Simulation summary

Q: What does r2SCAN give for Y6B (space group R-3m, No. 166) (remark: the magnetic order is undecided)?
A: The highest magnetic moment on any atom is 0.42 Bohr magnetons, the magnetization is 0.19 T, the abs(P(EF)) is 1 % and the energy of the lowest non-ferromagnetic order relative to the ferromagnetic state is 0.0 meV per magnetic atom.

Q: What does r2SCAN give for FeAl2Ge (space group P21/c)?
A: The highest magnetic moment on any atom is 0.42 Bohr magnetons, the magnetization is 0.00 T and the energy of the lowest non-ferromagnetic order relative to the ferromagnetic state is -2.6 meV per magnetic atom.

Q: What does r2SCAN+U+rVV10 give for NaNi3O6 (space group Cmcm, No. 63) (remark: the magnetic order is undecided)?
A: The highest magnetic moment on any atom is 0.92 Bohr magnetons, the magnetization is 0.00 T and the energy of the lowest non-ferromagnetic order relative to the ferromagnetic state is 0.0 meV per magnetic atom.

Q: What does r2SCAN+U give for CoBrCl (space group I212121, No. 24)?
A: The highest magnetic moment on any atom is 2.57 Bohr magnetons, the magnetization is 0.00 T and the energy of the lowest non-ferromagnetic order relative to the ferromagnetic state is -23 meV per magnetic atom.

Q: What does PBEsol give for WMoFe2 (space group R3m, No. 160) (remark: the magnetic order is undecided)?
A: The highest magnetic moment on any atom is 1.42 Bohr magnetons, the magnetization is 0.00 T, the abs(P(EF)) is 0.00 % and the energy of the lowest non-ferromagnetic order relative to the ferromagnetic state is -7 meV per magnetic atom.

Task: estimate the r2SCAN+U result for CeTm2O4 (space group C2/m, No. 12) (remark: 4f moments left out).
Answer: highest magnetic moment on any atom 0.91 Bohr magnetons, magnetization 0.00 T and energy of the lowest non-ferromagnetic order relative to the ferromagnetic state -2.7 meV per magnetic atom

Q: What does r2SCAN give for Nb2Fe3Cu (space group P63/mmc)?
A: The highest magnetic moment on any atom is 2.39 Bohr magnetons, the magnetization is 0.00 T, the abs(P(EF)) is 0.00 % and the energy of the lowest non-ferromagnetic order relative to the ferromagnetic state is -93.4 meV per magnetic atom.

Task: estimate the r2SCAN+U+rVV10 result for Mn2WO7 (space group C2/c) (remark: the magnetic order is undecided).
Answer: highest magnetic moment on any atom 2.59 Bohr magnetons, magnetization 0.00 T and energy of the lowest non-ferromagnetic order relative to the ferromagnetic state -4 meV per magnetic atom

Q: What does r2SCAN give for NaCrP2S6 (space group P21/c, No. 14)?
A: The highest magnetic moment on any atom is 2.70 Bohr magnetons, the magnetization is 0.00 T and the energy of the lowest non-ferromagnetic order relative to the ferromagnetic state is -20 meV per magnetic atom.

Task: estimate the r2SCAN result for Li12AgTi5Si6O29 (space group P4mm).
Answer: highest magnetic moment on any atom 0.39 Bohr magnetons, magnetization 0.00 T and energy of the lowest non-ferromagnetic order relative to the ferromagnetic state -66 meV per magnetic atom

Task: estimate the r2SCAN+U+rVV10 result for VI2 (space group Pnnm).
Answer: highest magnetic moment on any atom 2.69 Bohr magnetons, magnetization 0.37 T and energy of the lowest non-ferromagnetic order relative to the ferromagnetic state 4 meV per magnetic atom

Q: What does r2SCAN+rVV10 give for Ir2MoO7 (space group Cmc21, No. 36) (remark: the magnetic order is undecided)?
A: The highest magnetic moment on any atom is 0.17 Bohr magnetons, the magnetization is 0.00 T, the abs(P(EF)) is 5 % and the energy of the lowest non-ferromagnetic order relative to the ferromagnetic state is 0.0 meV per magnetic atom.

Q: What does r2SCAN+U give for TiV2O6 (space group C2/m) (remark: the magnetic order is undecided)?
A: The highest magnetic moment on any atom is 0.86 Bohr magnetons, the magnetization is 0.22 T and the energy of the lowest non-ferromagnetic order relative to the ferromagnetic state is 1 meV per magnetic atom.

Task: estimate the r2SCAN result for CaSc2Ni (space group Pnma, No. 62).
Answer: highest magnetic moment on any atom 0.06 Bohr magnetons, magnetization 0.02 T, abs(P(EF)) 28 % and energy of the lowest non-ferromagnetic order relative to the ferromagnetic state 19 meV per magnetic atom

Q: What does r2SCAN+U+rVV10 give for Co2Sb2O5 (space group Pmn21, No. 31)?
A: The highest magnetic moment on any atom is 2.51 Bohr magnetons, the magnetization is 0.00 T and the energy of the lowest non-ferromagnetic order relative to the ferromagnetic state is -36 meV per magnetic atom.

Task: estimate the r2SCAN result for copper metasilicate (space group Pmma, No. 51).
Answer: highest magnetic moment on any atom 0.71 Bohr magnetons, magnetization 0.00 T and energy of the lowest non-ferromagnetic order relative to the ferromagnetic state -3 meV per magnetic atom

Task: estimate the r2SCANh result for Li21Mg6Mn5N20 (space group P1) (remark: the magnetic order is undecided).
Answer: highest magnetic moment on any atom 1.62 Bohr magnetons, magnetization 0.18 T and energy of the lowest non-ferromagnetic order relative to the ferromagnetic state 2 meV per magnetic atom

Task: estimate the r2SCAN result for HgMnS2 (space group Pna21, No. 33).
Answer: highest magnetic moment on any atom 4.12 Bohr magnetons, magnetization 0.00 T and energy of the lowest non-ferromagnetic order relative to the ferromagnetic state -103 meV per magnetic atom

Task: estimate the r2SCAN+rVV10 result for CoTiMoS6 (space group Pm, No. 6).
Answer: highest magnetic moment on any atom 1.13 Bohr magnetons and abs(P(EF)) 50 %

Q: What does r2SCAN+rVV10 give for FeIn2Se3S (space group P63/mmc, No. 194)?
A: The highest magnetic moment on any atom is 3.33 Bohr magnetons, the magnetization is 0.00 T, the abs(P(EF)) is 0.00 % and the energy of the lowest non-ferromagnetic order relative to the ferromagnetic state is -147 meV per magnetic atom.

Q: What does r2SCAN+rVV10 give for YBiIrO5 (space group C2/m)?
A: The highest magnetic moment on any atom is 0.36 Bohr magnetons, the magnetization is 0.00 T, the abs(P(EF)) is 0.00 % and the energy of the lowest non-ferromagnetic order relative to the ferromagnetic state is -17 meV per magnetic atom.

Task: estimate the r2SCAN+U+rVV10 result for cobalt(II) chloride (space group I-42d, No. 122).
Answer: highest magnetic moment on any atom 2.57 Bohr magnetons, magnetization 0.00 T and energy of the lowest non-ferromagnetic order relative to the ferromagnetic state -23.8 meV per magnetic atom
Measurements on CoCl2 (rhombohedral, R-3m) find an ordered moment of 3.1 μB (for Co, neutron diffraction).

Task: estimate the r2SCAN result for Cr3Ti2S6 (space group R-3, No. 148).
Answer: highest magnetic moment on any atom 3.04 Bohr magnetons, magnetization 0.72 T, abs(P(EF)) 23 % and energy of the lowest non-ferromagnetic order relative to the ferromagnetic state 21 meV per magnetic atom

Task: estimate the r2SCAN+rVV10 result for La3GaP4 (space group P3m1, No. 156).
Answer: highest magnetic moment on any atom 0.22 Bohr magnetons, magnetization 0.00 T, abs(P(EF)) 47 % and energy of the lowest non-ferromagnetic order relative to the ferromagnetic state 35 meV per magnetic atom

Q: What does r2SCAN give for LiAg2F6 (space group C2/c, No. 15)?
A: The highest magnetic moment on any atom is 0.81 Bohr magnetons and the magnetization is 0.00 T.

Task: estimate the r2SCAN+rVV10 result for Fe2P-type dimanganese phosphide (space group P-62m, No. 189).
Answer: highest magnetic moment on any atom 3.41 Bohr magnetons, magnetization 1.28 T, abs(P(EF)) 21 % and energy of the lowest non-ferromagnetic order relative to the ferromagnetic state -18.8 meV per magnetic atom
Experiment gives it an ordered moment of 1.68 μB (hexagonal, for Mn, 4.2 K, Mn II site).

Q: What does r2SCAN give for K2Ba4Sr2Cr2ZrTiRu4O24 (space group C2/m, No. 12)?
A: The highest magnetic moment on any atom is 2.18 Bohr magnetons, the magnetization is 0.00 T and the energy of the lowest non-ferromagnetic order relative to the ferromagnetic state is -229 meV per magnetic atom.

Task: estimate the r2SCAN result for Ca2TiF6 (space group P-3m1) (remark: the magnetic order is undecided).
Answer: highest magnetic moment on any atom 1.46 Bohr magnetons, magnetization 0.20 T and energy of the lowest non-ferromagnetic order relative to the ferromagnetic state 0.0 meV per magnetic atom

Task: estimate the HSE06 result for Rb2CrSe2 (space group Immm).
Answer: highest magnetic moment on any atom 3.57 Bohr magnetons, magnetization 0.00 T and energy of the lowest non-ferromagnetic order relative to the ferromagnetic state -1 meV per magnetic atom

Q: What does r2SCAN+U give for AcTiO3 (space group Pnma)?
A: The highest magnetic moment on any atom is 0.66 Bohr magnetons, the magnetization is 0.00 T and the energy of the lowest non-ferromagnetic order relative to the ferromagnetic state is -4 meV per magnetic atom.

Task: estimate the r2SCAN result for BiFe2SbO6 (space group Cmc21, No. 36).
Answer: highest magnetic moment on any atom 3.65 Bohr magnetons, magnetization 0.00 T and energy of the lowest non-ferromagnetic order relative to the ferromagnetic state -230 meV per magnetic atom

Q: What does r2SCAN+rVV10 give for Fe3Sb2 (space group R-3m, No. 166)?
A: The highest magnetic moment on any atom is 2.76 Bohr magnetons, the magnetization is 1.11 T, the abs(P(EF)) is 71 % and the energy of the lowest non-ferromagnetic order relative to the ferromagnetic state is 20 meV per magnetic atom.